Computed values

(Zn, Ta) co-doped TiO₂ in the α-PbO₂ structure (1 Zn and 2 Ta on Ti sites per 8 f.u.), stress-free C2 structure, lowest-energy arrangement identified by r2SCAN+rVV10 (remark: not checked against measurements; the α-PbO2-type cell's phonons weren't tested) → average Ta–ligand bond length 1.973 Å, effective coordination number (ECN) of tantalum 5.7, average Ti–ligand bond length 1.938 Å, effective coordination number (ECN) of titanium 5.4, average Zn–ligand bond length 2.060 Å, effective coordination number (ECN) of zinc 5.5